Simulation summary

According to r2SCAN+rVV10, a surface O atom (bonded to Ga and In, and to Zn of the adsorbate; 1.0 Å below the adsorbate-free surface's top heavy atom; one of 2 alike) beside reacted ZnEt2 (split into C2H5Zn (on O) and C2H5 (on In)) on clean surface of InGaZnO4 in the amorphous phase (areal coverage of 0.86 per square nanometer) (remark: one small patch, and a learned potential made the glass; other products may be lower) has a d_O-Ga of 1.79 angstrom, a d_O-In of 2.10 angstrom and a bond length between surface O and adsorbate Zn of 2.00 angstrom.